## ordered W0.5Mo0.5S1.5Se0.5, sheet
TPSS results
remark: doubtful
EA: 4.1 eV

## PtS2 in Pbca, sheet, 2 layers
LDA results
EA: 4.3 eV

## ZrReS4, point defect Bi_Re in a sheet, 1 in 6
HLE17 results
EA: 7.2 eV

## (11-20)-oriented Cs2PdTeO6 surface in P-3m1, 12.8 Å film
HSE results
EA: 3.6 eV

## (100)-oriented Ra2GeO4 surface in I4/mmm, 10.1 Å film
r²SCAN results
EA: 1.9 eV

## (010)-oriented LiO surface in Pnma, 9.8 Å film
HSE results
EA: 1.9 eV

## RbCrVCl6, (11-20) film, about 9 Å thick, with I for the outermost Cl
r²SCAN results
EA: 5.4 eV

## InAsS3, neutral point defect V_S (next to 1 As and 2 In) in a sheet, 20-atom cell
HSEsol results
remark: doubtful
EA: 4.5 eV

## Pb4CdTe5, (100) film, about 8 Å thick ({322} on the underlying cubic axes), with Se for the outermost Te
GGA-PBEsol results
EA: 4.1 eV

## (001)-oriented ScAgSe2 surface in P212121, 13.1 Å film
optPBE-vdW results
EA: 5.1 eV

## RbNa2AuO2 in Pnnm, (100) surface, 11.2 Å film
r2SCAN+SOC results
EA: 1.7 eV

## (100)-oriented Mg2AgAlS4 surface in I-42m, 14.2 Å film
r²SCAN results
EA: 4.5 eV